Calculated properties

intermediate in the aqueous cleavage of the Ge-Ge bond of GeH(GeH3)2-GeH3 (a cluster model of germanium) by water (helped by H3PO4), 3 further explicit waters, etchant at 1 mol/L, direct path with no adduct; at this point: with the bond broken and a new group on the center | B3LYP-D4/C-PCM | Ge–Ge distance to the leaving group 4.197 Å | internuclear separation R(Ge–O) of the new bond 1.937 Å | entering group–reaction centre–leaving group bond angle 47 degrees
diamond(100)-(2×1), with one H on each dimer atom, etch step (*C)2(*CH)CH + HCl(g) → (*C)(*CH)CHCl + *CH (HCl breaking the C-C back bond), 1.01 nm² cell | RPBE//r2SCAN+rVV10 (remark: not checked against measurements) | adsorption energy ΔE_ads of the unreacted species (more negative = more strongly bound) 0.07 eV | reaction energy from separated reactants to product 4.03 eV | ΔEr for the best of the sites examined (separated reactants to product) 3.85 eV